{"formula": "double perovskite Ba2ScNbO6", "sg": "Fm-3m", "xc": "RS-DDH", "calculated E_g [eV]": 4.72}
{"formula": "cubic Fe3Se4", "sg": "Fd-3m, cubic", "experiment": "Fe3Se4 (ordered NiAs type, C2/m): saturation moment per atom = 0.0986 μB", "xc": "HSE12", "remark": "not the ground state", "magnetic moment per atom [μB/atom]": 1.14}
{"formula": "monoclinic VPb2I6", "sg": "C2/m, monoclinic", "xc": "HSE12s", "calculated E_g [eV]": 2.94}
{"formula": "stannite Cu2CoGeSe4", "xc": "AM05+SOC", "highest spin magnetic moment among all atomic sites [Bohr magnetons]": 1.981, "magnitude of the largest atomic orbital magnetic moment [Bohr magnetons]": 0.200}